| crystal | space group | system | theory | remark | surface energy [J/m²] |
|---|---|---|---|---|---|
| Pd-Cu-In compound Pd8CuIn2 | C2/m, #12 | (100) face, 20.0 Å slab | HSE | doubtful: it includes the strain energy of another functional's geometry | 1.38 |
| Co-Pd-Ni compound CoPdNi | C2/m, #12 | (100) face, 21.3 Å slab | HSE | doubtful: it includes the strain energy of another functional's geometry | 1.34 |
| SrZnBiH (strontium zinc bismuth hydride) | P3m1, #156 | (11-20) face, 9.0 Å slab | GGA-PBEsol | - | 0.60 |
| Bi2InS4I | C2/m | (010) surface, 7.9 Å film | MACE-MPA-0 (machine-learned potential) | - | 0.22 |
| SrMgAu2Ge2 (strontium magnesium gold germanide) | P-3m1, #164 | (11-20) face, 4.4 Å slab | r²SCAN | - | 0.84 |
| YAlO3 (yttrium aluminum oxide) | Pmc21, #26 | (110) face, 11.8 Å slab | r²SCAN | - | 1.58 |
| Ti4MnSe8 | F-43m | (001) surface, 10.4 Å film | r²SCAN | doubtful | 0.24 |
| CsLiSnCl6 (cesium lithium tin chloride) | P312, #149 | (11-20) face, 9.8 Å slab | MACE-MPA-0+D3(BJ) (machine-learned potential) | - | 0.30 |